Calculated properties

LAK run on Ba3Ir4Ge16 (I4/mmm), r2SCAN structure finished: mean Fermi velocity vF = 3.88 ×10⁵ m/s
DFT-HSE06 run on TlCu2Se2 (I4/mmm), r2SCAN structure finished: mean Fermi velocity vF = 5.62 ×10⁵ m/s